Calculated properties

We ran a collision-limit estimate on r²SCAN-D4//PBE0-D3(BJ) on the gas-phase reaction BiH2 → BiH + H (remark: not checked against measurements; spin-orbit coupling is treated only roughly) and found that its log10 of an upper bound on the high-pressure rate constant in s⁻¹ (200 °C) is -7.1, its log10 of an upper bound on the high-pressure rate constant in s⁻¹ (300 °C) is -3.2 and its log10 of an upper bound on the high-pressure rate constant in s⁻¹ (400 °C) is -0.5.

We ran a collision-limit estimate on r²SCAN-D4//PBE0-D3(BJ) on the gas-phase reaction GeMe3(CH2tBu) → GeMe3 + CH2tBu (remark: not checked against measurements) and found that its log10 of an upper bound on the high-pressure rate constant in s⁻¹ (200 °C) is -12.1, its log10 of an upper bound on the high-pressure rate constant in s⁻¹ (300 °C) is -6.4 and its log10 of an upper bound on the high-pressure rate constant in s⁻¹ (400 °C) is -2.5.

We ran a collision-limit estimate on CCSD(T)//PBE0-D3(BJ) on the gas-phase reaction [Mg(OEt)2]2 → 2 Mg(OEt)2 (remark: not checked against measurements) and found that its log10 of an upper bound on the high-pressure rate constant in s⁻¹ (200 °C) is -11.9, its log10 of an upper bound on the high-pressure rate constant in s⁻¹ (300 °C) is -6.4 and its log10 of an upper bound on the high-pressure rate constant in s⁻¹ (400 °C) is -2.5.

We ran a collision-limit estimate on CCSD(T)//PBE0-D3(BJ) on the gas-phase reaction Ca(NMe2)2 → Ca(NMe2) + NMe2 (remark: not checked against measurements) and found that its log10 of an upper bound on the high-pressure rate constant in s⁻¹ (200 °C) is -10.1, its log10 of an upper bound on the high-pressure rate constant in s⁻¹ (300 °C) is -5.0 and its log10 of an upper bound on the high-pressure rate constant in s⁻¹ (400 °C) is -1.5.

We ran a collision-limit estimate on ωB97M-V//PBE0-D3(BJ) on the gas-phase reaction Ti(NH2)3(NMe2) → Ti(NH2)3 + NMe2 (remark: not checked against measurements; unsure, as CCSD(T) disagrees) and found that its log10 of an upper bound on the high-pressure rate constant in s⁻¹ (200 °C) is -13.3, its log10 of an upper bound on the high-pressure rate constant in s⁻¹ (300 °C) is -7.6 and its log10 of an upper bound on the high-pressure rate constant in s⁻¹ (400 °C) is -3.7.

When the gas-phase reaction SiMe3(NC4H8) → SiMe3 + NC4H8 (NC4H8: pyrrolidino) is calculated with a collision-limit estimate on r²SCAN-D4//PBE0-D3(BJ) (remark: not checked against measurements), the log10 of an upper bound on the high-pressure rate constant in s⁻¹ (200 °C) is -19.6, the log10 of an upper bound on the high-pressure rate constant in s⁻¹ (300 °C) is -12.7 and the log10 of an upper bound on the high-pressure rate constant in s⁻¹ (400 °C) is -7.9.

We ran a collision-limit estimate on ωB97M(2)//PBE0-D3(BJ) on the gas-phase reaction GeH3(OMe) → GeH2(OMe) + H (remark: not checked against measurements) and found that its log10 of an upper bound on the high-pressure rate constant in s⁻¹ (200 °C) is -21.5, its log10 of an upper bound on the high-pressure rate constant in s⁻¹ (300 °C) is -14.7 and its log10 of an upper bound on the high-pressure rate constant in s⁻¹ (400 °C) is -10.0.

When the gas-phase reaction NbF5(PMe3) → NbF5 + PMe3 is calculated with a collision-limit estimate on CCSD(T)//PBE0-D3(BJ) (remark: not checked against measurements), the log10 of an upper bound on the high-pressure rate constant in s⁻¹ (200 °C) is 4.8, the log10 of an upper bound on the high-pressure rate constant in s⁻¹ (300 °C) is 7.0 and the log10 of an upper bound on the high-pressure rate constant in s⁻¹ (400 °C) is 8.5.

We ran a collision-limit estimate on r²SCAN-D4//PBE0-D3(BJ) on the gas-phase reaction GeH3Et → GeH3 + Et (remark: not checked against measurements) and found that its log10 of an upper bound on the high-pressure rate constant in s⁻¹ (200 °C) is -12.2, its log10 of an upper bound on the high-pressure rate constant in s⁻¹ (300 °C) is -6.8 and its log10 of an upper bound on the high-pressure rate constant in s⁻¹ (400 °C) is -3.0.

We ran a collision-limit estimate on PBE0-D3(BJ) on the gas-phase reaction ZrF4(PMe3) → ZrF4 + PMe3 (remark: not checked against measurements) and found that its log10 of an upper bound on the high-pressure rate constant in s⁻¹ (200 °C) is 8.3, its log10 of an upper bound on the high-pressure rate constant in s⁻¹ (300 °C) is 10.0 and its log10 of an upper bound on the high-pressure rate constant in s⁻¹ (400 °C) is 11.1.

We ran a collision-limit estimate on r²SCAN-D4//PBE0-D3(BJ) on the gas-phase reaction YCl3(SMe2) → YCl3 + Me2S (remark: not checked against measurements) and found that its log10 of an upper bound on the high-pressure rate constant in s⁻¹ (200 °C) is 4.2, its log10 of an upper bound on the high-pressure rate constant in s⁻¹ (300 °C) is 6.6 and its log10 of an upper bound on the high-pressure rate constant in s⁻¹ (400 °C) is 8.3.

We ran a collision-limit estimate on r²SCAN-D4//PBE0-D3(BJ) on the gas-phase reaction Ni(vtms)(CO)3 → Ni(CO)3 + SiMe3(vinyl) (vtms: vinyltrimethylsilane) (remark: not checked against measurements) and found that its log10 of an upper bound on the high-pressure rate constant in s⁻¹ (200 °C) is 8.7, its log10 of an upper bound on the high-pressure rate constant in s⁻¹ (300 °C) is 10.5 and its log10 of an upper bound on the high-pressure rate constant in s⁻¹ (400 °C) is 11.8.

When the gas-phase reaction Mg(C5Me5)2 → Mg(C5Me5) + C5Me5 is calculated with a collision-limit estimate on ωB97M-V//PBE0-D3(BJ) (remark: not checked against measurements), the log10 of an upper bound on the high-pressure rate constant in s⁻¹ (200 °C) is -14.2, the log10 of an upper bound on the high-pressure rate constant in s⁻¹ (300 °C) is -7.9 and the log10 of an upper bound on the high-pressure rate constant in s⁻¹ (400 °C) is -3.5.

When the gas-phase reaction InMe2(NEtMe) → InMe2 + NEtMe is calculated with a collision-limit estimate on r²SCAN-D4//PBE0-D3(BJ) (remark: not checked against measurements), the log10 of an upper bound on the high-pressure rate constant in s⁻¹ (200 °C) is -6.3, the log10 of an upper bound on the high-pressure rate constant in s⁻¹ (300 °C) is -1.8 and the log10 of an upper bound on the high-pressure rate constant in s⁻¹ (400 °C) is 1.4.

We ran a collision-limit estimate on r²SCAN-D4//PBE0-D3(BJ) on the gas-phase reaction In(MeCp)3 → In(MeCp)2 + MeCp (remark: not checked against measurements; a species has a lower, rearranged form) and found that its log10 of an upper bound on the high-pressure rate constant in s⁻¹ (200 °C) is 1.6, its log10 of an upper bound on the high-pressure rate constant in s⁻¹ (300 °C) is 5.1 and its log10 of an upper bound on the high-pressure rate constant in s⁻¹ (400 °C) is 7.5.

When the gas-phase reaction Hf(SiH3)(NMe2)3 → Hf(SiH3)(NMe2)2 + NMe2 is calculated with a collision-limit estimate on CCSD(T)//PBE0-D3(BJ) (remark: not checked against measurements), the log10 of an upper bound on the high-pressure rate constant in s⁻¹ (200 °C) is -26.6, the log10 of an upper bound on the high-pressure rate constant in s⁻¹ (300 °C) is -18.3 and the log10 of an upper bound on the high-pressure rate constant in s⁻¹ (400 °C) is -12.5.

We ran a collision-limit estimate on ωB97M(2)//PBE0-D3(BJ) on the gas-phase reaction BCl(NH2)2 → B(NH2)2 + Cl (remark: not checked against measurements) and found that its log10 of an upper bound on the high-pressure rate constant in s⁻¹ (200 °C) is -40.2, its log10 of an upper bound on the high-pressure rate constant in s⁻¹ (300 °C) is -30.2 and its log10 of an upper bound on the high-pressure rate constant in s⁻¹ (400 °C) is -23.2.

We ran a collision-limit estimate on CCSD(T)//PBE0-D3(BJ) on the gas-phase reaction Zr(tBu)Cl3 → ZrCl3 + tBu (remark: not checked against measurements) and found that its log10 of an upper bound on the high-pressure rate constant in s⁻¹ (200 °C) is -9.3, its log10 of an upper bound on the high-pressure rate constant in s⁻¹ (300 °C) is -4.3 and its log10 of an upper bound on the high-pressure rate constant in s⁻¹ (400 °C) is -0.7.

We ran a collision-limit estimate on r²SCAN-D4//PBE0-D3(BJ) on the gas-phase reaction Zr(SiH3)(NMe2)3 → Zr(SiH3)(NMe2)2 + NMe2 (remark: not checked against measurements) and found that its log10 of an upper bound on the high-pressure rate constant in s⁻¹ (200 °C) is -19.7, its log10 of an upper bound on the high-pressure rate constant in s⁻¹ (300 °C) is -12.7 and its log10 of an upper bound on the high-pressure rate constant in s⁻¹ (400 °C) is -7.7.

We ran a collision-limit estimate on ωB97M(2)//PBE0-D3(BJ) on the gas-phase reaction Hf(NHiPr)(NMe2)3 → Hf(NMe2)3 + NHiPr (remark: not checked against measurements) and found that its log10 of an upper bound on the high-pressure rate constant in s⁻¹ (200 °C) is -27.1, its log10 of an upper bound on the high-pressure rate constant in s⁻¹ (300 °C) is -18.8 and its log10 of an upper bound on the high-pressure rate constant in s⁻¹ (400 °C) is -13.0.

When the gas-phase reaction YPhCl2 → YCl2 + Ph is calculated with a collision-limit estimate on r²SCAN-D4//PBE0-D3(BJ) (remark: not checked against measurements), the log10 of an upper bound on the high-pressure rate constant in s⁻¹ (200 °C) is -16.2, the log10 of an upper bound on the high-pressure rate constant in s⁻¹ (300 °C) is -10.1 and the log10 of an upper bound on the high-pressure rate constant in s⁻¹ (400 °C) is -5.9.

When the gas-phase reaction LaCl2(OH) → LaCl2 + OH is calculated with a collision-limit estimate on PBE0-D3(BJ) (remark: not checked against measurements), the log10 of an upper bound on the high-pressure rate constant in s⁻¹ (200 °C) is -40.8, the log10 of an upper bound on the high-pressure rate constant in s⁻¹ (300 °C) is -30.7 and the log10 of an upper bound on the high-pressure rate constant in s⁻¹ (400 °C) is -23.6.

When the gas-phase reaction Pt(dmap)2 → Pt(dmap) + dmap (dmap: 1-dimethylamino-2-propoxo) is calculated with a collision-limit estimate on ωB97M-V//PBE0-D3(BJ) (remark: not checked against measurements; unsure, as CCSD(T) disagrees), the log10 of an upper bound on the high-pressure rate constant in s⁻¹ (200 °C) is -33.8, the log10 of an upper bound on the high-pressure rate constant in s⁻¹ (300 °C) is -23.9 and the log10 of an upper bound on the high-pressure rate constant in s⁻¹ (400 °C) is -16.9.

When the gas-phase reaction Y(tBu)3 → Y(tBu)2 + tBu is calculated with a collision-limit estimate on CCSD(T)//PBE0-D3(BJ) (remark: not checked against measurements), the log10 of an upper bound on the high-pressure rate constant in s⁻¹ (200 °C) is -6.9, the log10 of an upper bound on the high-pressure rate constant in s⁻¹ (300 °C) is -2.1 and the log10 of an upper bound on the high-pressure rate constant in s⁻¹ (400 °C) is 1.2.

We ran a collision-limit estimate on CCSD(T)//PBE0-D3(BJ) on the gas-phase reaction InMe2(CH2tBu) → InMe2 + CH2tBu (remark: not checked against measurements) and found that its log10 of an upper bound on the high-pressure rate constant in s⁻¹ (200 °C) is -8.7, its log10 of an upper bound on the high-pressure rate constant in s⁻¹ (300 °C) is -3.7 and its log10 of an upper bound on the high-pressure rate constant in s⁻¹ (400 °C) is -0.1.

When the gas-phase reaction ZnH2 → ZnH + H is calculated with a collision-limit estimate on ωB97M-V//PBE0-D3(BJ) (remark: not checked against measurements), the log10 of an upper bound on the high-pressure rate constant in s⁻¹ (200 °C) is -20.0, the log10 of an upper bound on the high-pressure rate constant in s⁻¹ (300 °C) is -13.6 and the log10 of an upper bound on the high-pressure rate constant in s⁻¹ (400 °C) is -9.1.

When the gas-phase reaction Al(SiH3)Cl2 → AlCl2 + SiH3 is calculated with a collision-limit estimate on ωB97M(2)//PBE0-D3(BJ) (remark: not checked against measurements), the log10 of an upper bound on the high-pressure rate constant in s⁻¹ (200 °C) is -14.1, the log10 of an upper bound on the high-pressure rate constant in s⁻¹ (300 °C) is -8.4 and the log10 of an upper bound on the high-pressure rate constant in s⁻¹ (400 °C) is -4.5.

We ran a collision-limit estimate on ωB97M(2)//PBE0-D3(BJ) on the gas-phase reaction PCl4 → PCl3 + Cl (remark: not checked against measurements) and found that its log10 of an upper bound on the high-pressure rate constant in s⁻¹ (200 °C) is 6.7, its log10 of an upper bound on the high-pressure rate constant in s⁻¹ (300 °C) is 8.3 and its log10 of an upper bound on the high-pressure rate constant in s⁻¹ (400 °C) is 9.4.

We ran a collision-limit estimate on PBE0-D3(BJ) on the gas-phase reaction SbH2(OSiMe3) → SbH2 + OSiMe3 (remark: not checked against measurements) and found that its log10 of an upper bound on the high-pressure rate constant in s⁻¹ (200 °C) is -17.1, its log10 of an upper bound on the high-pressure rate constant in s⁻¹ (300 °C) is -10.9 and its log10 of an upper bound on the high-pressure rate constant in s⁻¹ (400 °C) is -6.5.

When the gas-phase reaction GaCpMe2 → GaCpMe + Me is calculated with a collision-limit estimate on PBE0-D3(BJ) (remark: not checked against measurements), the log10 of an upper bound on the high-pressure rate constant in s⁻¹ (200 °C) is -14.5, the log10 of an upper bound on the high-pressure rate constant in s⁻¹ (300 °C) is -8.7 and the log10 of an upper bound on the high-pressure rate constant in s⁻¹ (400 °C) is -4.7.

We ran a collision-limit estimate on ωB97M-V//PBE0-D3(BJ) on the gas-phase reaction SnEt3 → SnEt2 + Et (remark: not checked against measurements) and found that its log10 of an upper bound on the high-pressure rate constant in s⁻¹ (200 °C) is 2.5, its log10 of an upper bound on the high-pressure rate constant in s⁻¹ (300 °C) is 5.5 and its log10 of an upper bound on the high-pressure rate constant in s⁻¹ (400 °C) is 7.5.

When the gas-phase reaction SnCl3(OEt) → SnCl3 + OEt is calculated with a collision-limit estimate on CCSD(T)//PBE0-D3(BJ) (remark: not checked against measurements), the log10 of an upper bound on the high-pressure rate constant in s⁻¹ (200 °C) is -15.1, the log10 of an upper bound on the high-pressure rate constant in s⁻¹ (300 °C) is -9.0 and the log10 of an upper bound on the high-pressure rate constant in s⁻¹ (400 °C) is -4.7.